1. cubic barium yttrium oxide in Fd3̄m, no. 227: HSE06 hybrid DFT formation energy -3.4 eV per atom
2. tetragonal Ti₂IrB₂ in P4/mbm, no. 127: r2SCAN meta-GGA formation energy -1.0 eV per atom
3. Ga3AlP2As2 in Pmm2: PET-MAD-S 1.6 (machine-learned potential) formation energy -0.5 eV per atom
4. orthorhombic Ti₃TaNb₂W₃Al₃ in Cmm2, no. 35: DFT (PBEsol) formation energy -0.2 eV per atom
5. Fr2MoAgBr6 in Fm-3m: optPBE-vdW formation energy -1.3 eV per atom
6. monoclinic CdPb₃Se₂STe in Cm, no. 8: HSE06 hybrid DFT formation energy -0.5 eV per atom
7. rhombohedral NaLi₂BiBr₆ in R3, no. 146: r2SCAN meta-GGA formation energy -1.5 eV per atom
8. rhombohedral TlLaSTe in R3m, no. 160: vdW-DF3-opt2 formation energy -1.4 eV per atom